DFT results

Calculations on Cu on Ta's site in ferroelectric LiTaO3 (R3c) with DFT-HSE06 (remark: less sure for a partly filled d or f shell; the host's gap is unsure; this method missed its lab check) yield a (3-/4-) defect level above the top of the valence band of 4.61 eV and a (3-/4-) defect level below the bottom of the conduction band of 0.81 eV.